Calculated properties

Compound  Space group  Theory  Largest long-lived d-shell local moment in the paramagnetic state [μB]  Maximum instantaneous local moment of a d shell [μB]  Quasiparticle mass enhancement
LaNiSiN  P4/nmm  PBEsol+DMFT  0.056  0.985  1.139
intermetallic TiCo  Pm-3m  PBEsol+DMFT  0.428  1.623  1.596